{"formula": "hexagonal TaWCo₆", "sg": "#187", "xc": "DFT (PBEsol)", "electronic density of states near the Fermi level (within about 0.2 eV) [states/eV per atom]": 0.954}
{"formula": "orthorhombic IrCo₅", "sg": "#38", "case": "P = 6 GPa", "xc": "vdW-DF", "electronic density of states near the Fermi level (within about 0.2 eV) [states/eV per atom]": 1.103, "spin polarisation in the vicinity of the Fermi level [%]": -21.05, "maximum site-projected spin moment [Bohr magnetons]": 1.709}
{"formula": "SrCuNiAs2", "sg": "I-4m2", "case": "+2.25% biaxial strain in the (110) plane", "xc": "DFT (r2SCAN)", "electronic density of states near the Fermi level (within about 0.2 eV) [states/eV per atom]": 0.410}
{"formula": "hexagonal dicobalt germanide", "case": "P = 4.5 GPa", "xc": "BLYP", "electronic density of states near the Fermi level (within about 0.2 eV) [states/eV per atom]": 0.997}
{"formula": "cubic Au₃Ag", "sg": "#221", "case": "constrained to the Au₃Zn lattice", "xc": "DFT (PBEsol)", "remark": "doubtful", "electronic density of states near the Fermi level (within about 0.2 eV) [states/eV per atom]": 0.253, "average band velocity magnitude at E_F [10⁵ m/s]": 10.05}
{"formula": "Ti3MoCN3", "sg": "Amm2", "case": "-1% biaxial strain in the (001) plane", "xc": "DFT (r2SCAN)", "electronic density of states near the Fermi level (within about 0.2 eV) [states/eV per atom]": 0.310}
{"formula": "germanium diselenide (GeSe₂)", "case": "2D form, constrained to the TiSe₂ lattice", "xc": "DFT (PBE)", "remark": "doubtful", "electronic density of states near the Fermi level (within about 0.2 eV) [states/eV per atom]": 0.341}
{"formula": "CuHf", "sg": "Pm-3m", "xc": "DFT (PBEsol)", "remark": "doubtful", "electronic density of states near the Fermi level (within about 0.2 eV) [states/eV per atom]": 1.282}
{"formula": "HfTaSi4", "sg": "F222", "xc": "DFT (PBEsol)", "electronic density of states near the Fermi level (within about 0.2 eV) [states/eV per atom]": 0.218}
{"formula": "NiPd", "sg": "P-3m1", "case": "-1.5% uniaxial strain along [11-20], other dimensions held", "xc": "DFT (PBE)", "electronic density of states near the Fermi level (within about 0.2 eV) [states/eV per atom]": 1.655, "spin polarisation in the vicinity of the Fermi level [%]": -56.91, "maximum site-projected spin moment [Bohr magnetons]": 0.753, "E_strain [meV per atom]": 2.791, "uniaxial stress (+ tensile, − compressive) [GPa]": -4.610}
{"formula": "rhombohedral Hf₂TiN₂", "sg": "#160", "xc": "DFT (r2SCAN)", "remark": "doubtful: the average over energy may be far from the value at the Fermi level itself, and can even change the other way", "electronic density of states near the Fermi level (within about 0.2 eV) [states/eV per atom]": 0.299}
{"formula": "ZrSi4C3Ge2", "sg": "R3m", "xc": "DFT (LDA)", "electronic density of states near the Fermi level (within about 0.2 eV) [states/eV per atom]": 0.304}
{"formula": "rhombohedral PdCo₃", "sg": "#166", "xc": "DFT (PBEsol)", "electronic density of states near the Fermi level (within about 0.2 eV) [states/eV per atom]": 1.121, "average band velocity magnitude at E_F [10⁵ m/s]": 2.944, "spin polarisation in the vicinity of the Fermi level [%]": -71.15, "maximum site-projected spin moment [Bohr magnetons]": 1.751}
{"formula": "hexagonal TiNiSi", "sg": "#189", "case": "constrained to the TiNiGa lattice", "xc": "optB86b-vdW", "electronic density of states near the Fermi level (within about 0.2 eV) [states/eV per atom]": 0.916}
{"formula": "cubic Fe₃ScC", "sg": "#221", "case": "constrained to the Fe₃AlC lattice", "xc": "DFT (PBEsol)", "electronic density of states near the Fermi level (within about 0.2 eV) [states/eV per atom]": 1.124, "shear modulus (VRH average) [GPa]": 158.7, "aggregate Young's modulus Y (VRH) [GPa]": 404.2, "elastic constant C11 [GPa]": 590.8, "elastic constant C12 [GPa]": 150.1, "elastic constant C44 [GPa]": 127.1}
{"formula": "CeAu4Si2", "sg": "Cmmm", "case": "+3% biaxial strain in the (100) plane", "xc": "PW91", "remark": "doubtful", "electronic density of states near the Fermi level (within about 0.2 eV) [states/eV per atom]": 1.100}
{"formula": "cubic FeRhPd₂", "sg": "#225", "case": "constrained to the FeCoPd₂ lattice", "xc": "rSCAN", "electronic density of states near the Fermi level (within about 0.2 eV) [states/eV per atom]": 1.132, "average band velocity magnitude at E_F [10⁵ m/s]": 2.946, "spin polarisation in the vicinity of the Fermi level [%]": -12.37, "maximum site-projected spin moment [Bohr magnetons]": 3.356}
{"formula": "orthorhombic PdZnAl₆", "sg": "#47", "case": "[100] axis strained by -3%, remaining dimensions unchanged", "xc": "DFT (PBEsol)", "electronic density of states near the Fermi level (within about 0.2 eV) [states/eV per atom]": 0.324, "E_strain [meV per atom]": 5.997, "uniaxial stress (+ tensile, − compressive) [GPa]": -4.600}
{"formula": "hexagonal Zr₆BSnSi", "sg": "#174", "xc": "revPBE", "electronic density of states near the Fermi level (within about 0.2 eV) [states/eV per atom]": 0.691}
{"formula": "Nb2CSi", "sg": "Pmmn", "case": "at 4 GPa", "xc": "DFT (r2SCAN)", "electronic density of states near the Fermi level (within about 0.2 eV) [states/eV per atom]": 0.501}
{"formula": "TlVCSn", "sg": "P3m1", "xc": "revPBE", "electronic density of states near the Fermi level (within about 0.2 eV) [states/eV per atom]": 0.625, "average band velocity magnitude at E_F [10⁵ m/s]": 2.514}
{"formula": "rhombohedral TaW", "sg": "#166", "xc": "PW91", "electronic density of states near the Fermi level (within about 0.2 eV) [states/eV per atom]": 0.925, "average band velocity magnitude at E_F [10⁵ m/s]": 5.633, "total energy with respect to the Cmmm structure [meV per atom]": 378.8}
{"formula": "orthorhombic SrYIr₄C₄", "sg": "#22", "xc": "DFT (LDA)", "electronic density of states near the Fermi level (within about 0.2 eV) [states/eV per atom]": 0.447}
{"formula": "orthorhombic GaTa", "sg": "#65", "case": "uniaxial [010] strain of -3%", "xc": "rSCAN", "electronic density of states near the Fermi level (within about 0.2 eV) [states/eV per atom]": 0.348, "average band velocity magnitude at E_F [10⁵ m/s]": 6.146, "uniaxial stress (+ tensile, − compressive) [GPa]": -3.376}